Computed values

At the PW6B95-D3(BJ)//ωB97X-D3(BJ) level, an intermediate of the gas-phase ligand exchange Nb(N(CH3)2)5 + AlH3 → NbH(N(CH3)2)4 + AlH2(N(CH3)2) (singlet, with both the reactant and the product bonds) (remark: not checked against measurements) shows an enthalpy relative to the separated reactants at 298 K of -157.6 kJ mol⁻¹. According to PBE0-D3(BJ)//ωB97X-D3(BJ), the reactant complex of the gas-phase insertion WH2Cp2 + SiCl2 → WH(SiHCl2)Cp2 (singlet) (remark: not checked against measurements) has an enthalpy relative to the separated reactants at 298 K of -81.5 kJ mol⁻¹.